Within HISS, a Ge dangling bond backed by two O and one Ge near the GeO2/Ge(001) interface (model 2) (1.1 Å into the amorphous GeO2 from interface 1, total charge 0, reaction: Ge-H + H′2 → Ge-H′ + HH′) (remark: one path at one site in one model; not checked against measurements) is found to have an energy of the initial state relative to the neutral passivated site alone and H2 in the gas of 0.11 eV, an energy of the transition state relative to the neutral passivated site alone and H2 in the gas of 3.08 eV and an energy of the final state relative to the neutral passivated site alone and H2 in the gas of 0.55 eV.
Within r2SCAN+rVV10, an O dangling bond backed by one Si near the amorphous SiO2/monolayer MoS2 interface (1.6 Å into the amorphous SiO2 from interface 1, total charge 0, reaction: O-H + H′2 → O-H′ + HH′) (remark: one path at one site in one model; the same calculation in HSE06 missed its lab check) is found to have an energy of the initial state relative to the neutral passivated site alone and H2 in the gas of -0.11 eV, an energy of the transition state relative to the neutral passivated site alone and H2 in the gas of 1.87 eV and an energy of the final state relative to the neutral passivated site alone and H2 in the gas of -0.11 eV.